Simulation summary

compound	space group	theory	formation energy [eV/atom]
trigonal RbKNaRhH6	P3m1, No. 156	BLYP	-0.36